According to r2SCAN+rVV10, Tl3Rb2CsCl6 (C2/m) has an electron effective mass of 0.51 electron masses.
At the DFT (r2SCAN) level, VFeNaS3 (P21/m) shows an electron effective mass of 5.00 electron masses.
According to r2SCAN+U+rVV10, Co2TeO3Cl2 (P21/m) has an electron effective mass of 18.00 electron masses.
At the r2SCAN+rVV10 level, RbKHg2Br6 (R3) shows an electron effective mass of 0.35 electron masses.